Compound; Symmetry; System; measured; Functional; Remark; Result
orthorhombic BaTaO2N; Pmc2_1, orthorhombic; -; -; r²SCAN+rVV10; -; "ρ 8.70 g/cc; energy above the convex hull of competing phases 8 meV per atom; cohesive energy Ec 6.94 eV atom⁻¹"
monoclinic Sr3Tm2Si5; P2_1/m, monoclinic; -; -; r2SCAN; "4f moments left out; the magnetic order is undecided"; "maximum local magnetic moment 0.08 μ_B; μ_0M_s 0.01 T; magnitude of the spin polarization at the Fermi level 4 %"
Zr5Pb3Si; P63/mcm; (10-10) surface; -; r2SCAN; -; work function Φ 4.22 eV
monoclinic Sn2MoO4; P2_1/c, monoclinic; -; -; r²SCAN+rVV10; -; heat of formation -1.72 eV atom⁻¹
orthorhombic Fe2MnAl; Amm2, orthorhombic; -; -; r2SCAN; -; heat of formation -0.15 eV atom⁻¹
monoclinic Ba3Ni3As4; C2/m, monoclinic; -; -; r2SCAN; -; magnetic moment 0.00 μB/atom
rhombohedral La3InO6; R-3, rhombohedral; -; -; r2SCAN; -; magnetic moment 0.00 μB/atom
monoclinic YCoB2O6; C2/c, monoclinic; -; -; r²SCAN+U; -; magnetic moment 0.00 μB/atom
rhombohedral Sb2Te3; -; -; density 6.57 g/cm³, cohesive energy 2.53 eV per atom (heats of formation); r²SCAN+rVV10; -; "ρ 6.33 g/cc; cohesive energy Ec 2.75 eV atom⁻¹"
triclinic SrTiO2(TeO3); P-1, triclinic; -; -; r2SCAN; -; "ρ 4.34 g/cc; energy above the convex hull of competing phases 16 meV per atom; cohesive energy Ec 5.43 eV atom⁻¹"
orthorhombic Lu3O4; Pnma, orthorhombic; -; -; r2SCAN; -; heat of formation -3.53 eV atom⁻¹
tetragonal FeBeSi; I4mm, tetragonal; -; -; r2SCAN; -; average volume per atom 9.5 A^3/atom